With RPBE, we obtain for a Si dangling bond (backed by two O and one Si) near the interface of SiO2 on Si(111) (1.4 Å into the amorphous SiO2 from interface 1, total charge 0, reaction: Si• + NH3 → Si-NH2 + H) (remark: one path at one site in one model; the released atom ends up bonded, not free; an end point may not be fully relaxed; the path dips below its end; not checked against measurements) a reaction energy of -0.73 eV. Calculations on the initial uptake of (diisopropylamino)silane after the inhibitor (dimethylamino)trimethylsilane (100 Pa; a full layer wherever it stays) on pristine Ru(0001) compared with an amorphous Si3N4 surface carrying 4.3 NH2 and 4.3 NH groups per nm² (precursor pressure at the surface 10 Pa) with transition-state theory on rev-vdW-DF2//r2SCAN+rVV10 (no better than guessing on published processes) (remark: this method missed its lab check on sticking probabilities; first steps on ideal surfaces, not a film's selectivity; one patch of a glass that a learned potential made; the slab has a lower form; this approach missed its lab check on selectivity; uptake on Ru(0001) may be too high; uptake on Si3N4 may be too low) yield an orders of magnitude by which uptake on Ru(0001) is faster than on Si3N4 at 150 °C of 13.3, an orders of magnitude by which uptake on Ru(0001) is faster than on Si3N4 at 250 °C of 12.0 and an orders of magnitude by which uptake on Ru(0001) is faster than on Si3N4 at 350 °C of 11.1. Calculations on a free-standing (-111) film of 6 cation layers cut from monoclinic (P21/c) HfO2 (bare, doped with 1 Ca for Hf and 1 O vacancy per 44 Å² cell, dopants in the middle layers) with r2SCAN on r2SCAN+rVV10 geometries (remark: not checked against measurements) yield a solution energy (taking up rock-salt CaO and giving off monoclinic HfO2) of 1.607 eV per Ca and an absolute change on doping in the vacuum-level difference between the two faces of 0.15 eV. Calculations on an O atom (bonded to 3 In and 1 Zn at 2.08 to 2.20 Å) in a-InZnO (In:Zn = 5:1) (non-defective cell, melt-quench realization 2) with LAK on r2SCAN geometries (remark: such values missed their lab check; a learned potential made the glass) yield a ¹⁷O C_Q of 4.82 MHz. Calculations on a Ga atom (bonded to 4 O; 2.38 Å from the defect) at interstitial H (charge +1; as a hydroxyl; nearest metals Ga at 2.4 Å, Zn at 2.4 Å, Zn at 2.6 Å, Zn at 2.9 Å and Zn at 3.2 Å) in amorphous InGaZnO4 (cooled at 270 K/ps) with HSE06 on r2SCAN geometries (remark: such values missed their lab check; a learned potential made the glass) yield a ⁷¹Ga NMR quadrupolar coupling parameter C_Q of 34.9 MHz. With r2SCAN, we obtain for Sn on Hf's site next to interstitial N in monoclinic HfO2 (P21/c) (charge +3, C1 symmetry) (remark: the structure may be metastable in r2SCAN) a ⟨d(N–O)⟩ (defect N, 3 neighbors, 96-site cell, 1 k-point) of 1.416 angstrom and a total spin moment m_spin of 0 μ_B. Calculations on SiH(CH3)2* dissociation into SiHCH3* and CH3* on W(110) with optB88-vdW//rev-vdW-DF2 (remark: not checked against measurements) yield a reaction energy with each species adsorbed separately of -0.62 eV. Calculations on the complex formed by oxygen-site nitrogen and oxygen-site nitrogen (N_{O}–N_{O}) in sapphire (alumina) (charge -1, spin 1/2, about C1 symmetry, nucleus: Al with 2 N at 1.84 to 1.99 Å and 4 O at 1.87 to 2.09 Å, 1.99 Å from the atom with the most spin) with PBEsol on HSE06 geometries yield a Voronoi spin population of the atom of 0.003 electrons. With vdW-DF2, we obtain for MeSH adsorbed on bare RuAl(110) (coverage 1.00 per nm², reacted: split into CH3S (on Ru) and H (on Ru), 1 S-H bond opened) (remark: the same calculation in r2SCAN+rVV10 missed its lab check; other products may be lower) an energy of reactive adsorption from the gas phase, negative for exothermic adsorption of -1.83 eV. With r2SCAN + T-matrix, we obtain for substitutional tellurium (Te_{Si}) in diamond cubic silicon (net charge +2 e) (remark: not checked against measurements) a ν_res for phonon scattering of 2.6 THz. Calculations on CaZnSn (P63/mmc) (r2SCAN structure) with HSE06 + Boltzmann transport with a constant mean free path (remark: not checked against measurements; its Fermi surface is small, so slight doping could change this greatly) yield an orbital contribution to the transverse MR ratio (3-axis avg., B·λ = 100 T·nm) of 3.7 %, an orbital contribution to the transverse MR ratio (3-axis avg., B·λ = 1000 T·nm) of 180 %, a longitudinal orbital MR (three-axis average, field × mean free path = 100 T nm) of 0.72 % and a longitudinal orbital MR (three-axis average, field × mean free path = 1000 T nm) of 10 %. With PBEsol, we obtain for B_{i} diffusion in zinc blende aluminum arsenide (F-43m) (path: the lowest for long-range travel, charge +1) (remark: a rival form or path lies close; not checked against measurements) a lowest principal value of the elastic dipole difference, saddle point minus orientation-averaged ground state (positive = expansive) of -3.8 eV, a ΔP2 (ΔP1 ≤ ΔP2 ≤ ΔP3), principal values of the saddle-point elastic dipole minus the orientation-averaged ground-state dipole, positive = expansive of -3.1 eV and a largest principal value of the saddle-point elastic dipole tensor relative to the orientationally averaged ground-state dipole tensor (positive for lattice expansion) of -2.0 eV.